Computed values

harmonic transition-state theory on rev-vdW-DF2 predicts that CH3CH2I* → CH2CH2I* + H* on ethylbenzene-precovered Mo(110) (1.7 molecules/nm²) (1.75 nm² cell, PhEt: ethylbenzene) (remark: this method missed its lab check on clean surfaces' barriers; the layer rearranges into a higher form than its reference, and a lower one may exist; the search may have missed a lower arrangement of the layer; any barrier to entering the layer is left out; the saddle is mainly another motion than the bond's breaking; may be too fast, as any rise to the separated fragments isn't counted; a reactant or product has no intact minimum; further bonds break past the saddle) has a log10 of the reaction probability per collision from the gas (300 °C, if the layer doesn't block it) of 0.0.